HfO2:Y,H (antipolar Pbca, Y = 6.25% of cations, H = 3.12% of anions), stress-free, one quasi-random Hf30Y2O62H2 cell by r²SCAN+rVV10 (remark: not checked against measurements) => ΔE relative to the polar Pca2_1 phase -15.7 meV per formula unit
ZB InP, Se replacing P, charge +1, atom: P with 4 In at 2.53 to 2.57 Å, 4.2 Å from the defect by r²SCAN ΔSCF (remark: such values missed their lab check, which had only other elements; one k-point can split like atoms by about 0.3 eV) => P 2p binding energy shift with respect to the pristine bulk 0.28 eV, P 2p BE shift due to initial-state effects, relative to the perfect lattice 0.29 eV, ΔE_B(P 2p) due to final-state effects (vs. the pristine host) -0.01 eV
amorphous In-Zn oxide (In:Zn = 1:1), Zn atom (bonded to 4 O; 3.29 Å from the defect) at interstitial H (charge +1; as a hydroxyl; nearest metals Zn at 2.5 Å, Zn at 2.5 Å, Zn at 2.5 Å, In at 2.7 Å and In at 2.8 Å) by HSE06 on r²SCAN geometries (remark: such values missed their lab check; a learned potential made the glass; includes a lasting rearrangement of the glass) => ⁶⁷Zn NQCC (C_Q) 20.8 MHz
amorphous indium gallium zinc oxide with an atomic ratio of In:Ga:Zn = 2:1:3, In atom (bonded to 4 O; to 5 O without the defect; 2.53 Å from the defect) at an O vacancy with two H 3.6 and 3.9 Å away (charge +2; as one H on metal and a hydroxyl; the missing O was bonded to 1 In and 3 Zn; the metals nearest to the vacant site are Zn at 1.7 Å, Zn at 2.2 Å, Zn at 2.2 Å, In at 2.5 Å and Zn at 3.0 Å) by r2SCAN (remark: not checked against measurements; a learned potential made the glass; without the cell's charged background, about 0.2 eV higher per unit of positive charge; with the core hole its sign may differ) => In 1s binding energy shift in the initial-state approximation, relative to the In mean in the pristine film 0.31 eV, In 1s binding energy shift in the initial-state approximation, relative to the same atom without the defect 0.41 eV
[Pt(CH2N5)(OH)(H2O)2]⁰(aq), square planar, singlet, ligand bound by 1 ring N; ligand, in any protonation state: 5-aminotetrazolate by B3LYP-D4/C-PCM with 12 explicit outer waters => Pt–N(ligand ring) bond length (mean) 2.011 angstrom, d_avg(Pt–OH) 2.015 angstrom, d_avg(Pt–OH₂) 2.080 angstrom, number of hydrogen bonds donated to outer-sphere water molecules 5, hydrogen-bond number N_HB (donor: outer waters, acceptor: solute) 5
OH⁻-mediated Ge–Si bond scission in the SiGe model cluster Ge(SiH3)(OH)2-SiH3 in water, no further explicit waters, etchant at 1 mol/L, associative path by LC-ωPBE-D3(BJ)/SMD//B3LYP-D4 (remark: this method missed its lab check; with so few waters the separated reactants lie too high, so the etchant seems too reactive) => Gibbs free energy of association of the separated reactants into the reactant complex at 25 °C -23.6 kJ mol⁻¹, activation free energy ΔG‡ from the isolated reactants to TS1 at 25 °C (H transfer with formation of the Ge-O bond) 8.0 kJ mol⁻¹, free-energy difference at 25 °C (first intermediate, an adduct, minus separated reactants) -12.1 kJ mol⁻¹, ΔG‡(TS2) with respect to the separated reactants for Ge–Si bond scission at 25 °C 27.3 kJ mol⁻¹, Gibbs free energy of the second intermediate (bond cleaved, new group on the central atom) relative to the separated reactants at 25 °C 24.0 kJ mol⁻¹, G(TS3, H transfer) − G(isolated reactants) at 25 °C 35.0 kJ mol⁻¹
anatase (TiO2), Co replacing Ti, charge -2, spin 3/2, about C2 symmetry, nucleus: O with 2 Ti at 1.83 to 1.91 Å and 1 Co at 2.03 Å, 2.03 Å from the atom with the most spin, mean of 2 alike by HSE06 => ¹⁷O Fermi contact term -15.4 MHz, anisotropic ¹⁷O hyperfine coupling constant b (A∥ = a + 2b) -1.78 MHz, ¹⁷O C_Q -0.94 MHz, quadrupole asymmetry parameter 0.17, net unpaired spin inside the atomic Voronoi polyhedron 0.027 electrons, s contribution to the site's PAW-sphere spin magnetisation 0.005 electrons
amorphous phase of Zr2Al2O7, reaction Al-O + HCl → Al-Cl + H-O of one molecule with one Al-O bond, at one 2.08 Å bond picked as typical, with the attacked Al bonded to 5 O, and the leaving O to 2 Al and 2 Zr at angles of 91°, 94° and 109° to the bond by PBE0-D3(BJ) on r²SCAN+rVV10 geometries (remark: a learned potential made the glass) => calculated zone-centre energy gap of the cell prior to the molecule's arrival 6.20 eV
zinc-blende CdTe, defect pair of a Te vacancy and As replacing Te, charge +1 by r2SCAN => Bader charge of one Cd atom 2.0 Å from the defect center 0.53 e, mean Bader charge on 2 Cd atoms at 3.5 Å from the defect centre 0.58 e, mean Bader charge on 2 Te atoms at 4.0 Å from the defect centre -0.58 e, mean Bader charge on 2 Cd atoms at 4.2 Å from the defect centre 0.56 e, Bader charge of one Cd atom 4.7 Å from the defect center 0.57 e, Bader charge of one Te atom 5.2 Å from the defect center -0.59 e
monoclinic ZrO2 in P2_1/c, Pt replacing Zr, net spin 1 μB at charge -1 and 0 μB at charge -2, in a metastable form at charge -2 by HSE06 (remark: one charge is never the lowest (negative U); such barriers missed their lab check, and real ones can be far lower) => electron capture barrier E_b (classical, CCD, initial charge state q = -1) 0.03 eV, ΔE_b for e⁻ capture (Marcus), initial charge state -1 0.02 eV
protolytic elimination of HCl from SiHCl3 + HBr to form SiHBrCl2 in the gas phase by ωB97M-V//ωB97X-D3(BJ) (remark: this method missed its lab check on activation energies) => activation enthalpy ΔH‡ at 298 K for the singlet pathway from isolated reactants 155.7 kJ mol⁻¹
N2O on the (111) surface of iridium precovered with 2.9 CH2CHCH2 species per nm², 1.03 nm² cell by r²SCAN+rVV10//rev-vdW-DF2 (remark: the same calculation in rev-vdW-DF2 missed its lab check on clean surfaces) => adsorption energy (negative values indicate binding) -1.23 eV, adsorption energy penalty vs. the clean surface (positive = weaker binding) -0.48 eV
Si–O scission (cluster: Si(OSiH3)(CH3)2-OSiH3, model for: low-k OSG, etchant: aq. H2F3⁻), 3 further explicit waters, etchant at 1 mol/L, an alternative to the lowest path found, associative path by ωB97M-V/C-PCM//B3LYP-D4 (remark: this method missed its lab check) => Gibbs free energy barrier at 25 °C (largest rise from the reactants or any preceding minimum) 82.9 kJ mol⁻¹
amorphous Si3N4 with surface NH2 (4.3 nm⁻²) and NH (4.3 nm⁻²), band of the Si-N stretch of NH2 bonded to Si (3 modes per cell) at the reacting site before the step N-H* + Hf(NMe2)4 → N-Hf(NMe2)3* + HNMe2, 1.2 nm² cell by PBEsol (remark: such values missed their lab check in r2SCAN+rVV10; one small patch, and a learned potential made the glass) => intensity-weighted centroid of the harmonic frequencies 808 cm^-1
interstitial H in amorphous In-Ga-Mg oxide (In:Ga:Mg = 1:1:1), 154-atom sample no. 6, Fermi level at the conduction band minimum, against ½H2 by HSE06 (relaxed in HSE06) (remark: a learned potential made the glass; not checked against measurements) => formation energy at the most stable site in charge state +1 -0.61 eV, formation energy E_f at the most favorable site for charge -1, with the -1 state restricted to the hydride 0.24 eV
wurtzite ZnO, C replacing O, net spin 2 μB at charge 0 and 1 μB at charge -1 by DD-r²SCAN (remark: such values missed their lab check) => emission FWHM at 0 K for hole capture in charge state -1 0.39 eV